DFT results

## Sc₆P₂As₃Sb in C2/m, substitutional Ge impurity at the P site, 1 out of 6
HSE results
density of states within about 0.4 eV of the Fermi energy: 0.131 states/eV per atom

## Y₅SiSe₄ in I4/m, neutral Y monovacancy (next to 5 Se and 1 Si), supercell of 30 atoms
HSE results
density of states within about 0.4 eV of the Fermi energy: 0.280 states/eV per atom

## Zr₄CoGa intermetallic in P4/mcc, neutral Co monovacancy, supercell of 24 atoms
BEEF-vdW results
density of states within about 0.4 eV of the Fermi energy: 1.318 states/eV per atom

## YNiAu intermetallic in P2₁/c, substitutional In impurity at the Au site, 1 out of 8
LDA results
density of states within about 0.4 eV of the Fermi energy: 0.678 states/eV per atom

## magnesium nickel silicide MgNiSi in I4/mmm, neutral Si monovacancy, supercell of 30 atoms
BEEF-vdW results
density of states within about 0.4 eV of the Fermi energy: 0.494 states/eV per atom

## magnesium iridium germanide MgIrGe in P-62m, substitutional Ga impurity at the Ge site (next to 3 Ir and 6 Mg), 1 out of 9
r²SCAN results
density of states within about 0.4 eV of the Fermi energy: 0.308 states/eV per atom

## titanium vanadium molybdenum nitride TiVMo₂N₄ in P-6m2, substitutional C impurity at the N site (next to 3 Mo and 3 V), 1 out of 16
HSE results
density of states within about 0.4 eV of the Fermi energy: 0.295 states/eV per atom

## Ru₂Ni₃PtAl₆ intermetallic in P4/mmm
HSE results
density of states within about 0.4 eV of the Fermi energy: 0.237 states/eV per atom

## Mg3Ag4Al in R-3m
r²SCAN+D3(BJ) results
density of states within about 0.4 eV of the Fermi energy: 0.251 states/eV per atom

## InGa₇ intermetallic in I4/mmm
r²SCAN-L results
density of states within about 0.4 eV of the Fermi energy: 0.405 states/eV per atom

## blue gold (In₂Au), substitutional Hf impurity at the In site, Hf doping level: 3.12%
optB88-vdW results
remark: doubtful
density of states within about 0.4 eV of the Fermi energy: 0.307 states/eV per atom

## La2Ir4ZnGe3 in P-4m2, neutral Ir vacancy (site 1 of 3), 30-atom cell
r²SCAN results
density of states within about 0.4 eV of the Fermi energy: 0.536 states/eV per atom

## orthorhombic Co₂Si, substitutional Al impurity at the Co site (site 2 of 2), 1 out of 16
v2-sregTM results
density of states within about 0.4 eV of the Fermi energy: 0.722 states/eV per atom
degree of spin polarisation around EF: -8.76 %
net spin magnetisation per cell: 6.412 Bohr magnetons
maximum atom-resolved spin moment: 0.720 Bohr magnetons

## zirconium sulfide Zr₅S₈ in C2/m, neutral Zr monovacancy (site 3 of 3), supercell of 26 atoms
OFR2 results
density of states within about 0.4 eV of the Fermi energy: 0.338 states/eV per atom

## Y₃Rh₂AgIn₃ intermetallic in P31m, neutral Y on the Rh site, supercell of 27 atoms
HSE results
density of states within about 0.4 eV of the Fermi energy: 0.482 states/eV per atom

## MnNi₅ intermetallic in Fmmm, substitutional Cr impurity at the Mn site (site 1 of 2), 1 out of 8
r²SCAN+rVV10 results
remark: doubtful
density of states within about 0.4 eV of the Fermi energy: 1.038 states/eV per atom
degree of spin polarisation around EF: -63.73 %
net spin magnetisation per cell: 22.43 Bohr magnetons
maximum atom-resolved spin moment: 3.606 Bohr magnetons

## PdGa in P213, Al substituting for Ga, 1 in 16
GGA-PBEsol results
density of states within about 0.4 eV of the Fermi energy: 0.284 states/eV per atom

## Ba2Ag4Sn3Ge in Amm2
optB88-vdW results
density of states within about 0.4 eV of the Fermi energy: 0.392 states/eV per atom

## FeCo₂Ga intermetallic in Fm-3m, substitutional Be impurity at the Fe site, 1 out of 8
GGA-PBEsol results
density of states within about 0.4 eV of the Fermi energy: 0.508 states/eV per atom
degree of spin polarisation around EF: -2.39 %
net spin magnetisation per cell: 34.35 Bohr magnetons
maximum atom-resolved spin moment: 2.749 Bohr magnetons

## Ti₃Nb₂ intermetallic in I4/mmm, neutral Ti monovacancy (next to 5 Nb and 5 Ti), supercell of 25 atoms
r²SCAN+SOC results
density of states within about 0.4 eV of the Fermi energy: 1.301 states/eV per atom

## NiCu₂SiO₅ in C2/m, neutral Ni on the Cu site (4-fold site), supercell of 36 atoms
GGA-PBEsol results
density of states within about 0.4 eV of the Fermi energy: 0.303 states/eV per atom
maximum atom-resolved spin moment: 1.573 Bohr magnetons

## Ni3Ag3Sn2 in Pmm2, neutral Ni-on-Sn antisite (site 2 of 2), 32-atom cell
MN15-L results
density of states within about 0.4 eV of the Fermi energy: 0.657 states/eV per atom

## AgInSe2 in R-3m, Hg substituting for Ag, 1 in 7
r²SCAN-L results
density of states within about 0.4 eV of the Fermi energy: 0.272 states/eV per atom

## Nb₇Ru intermetallic in I4/mmm, neutral Ru monovacancy, supercell of 32 atoms
r²SCAN results
density of states within about 0.4 eV of the Fermi energy: 0.930 states/eV per atom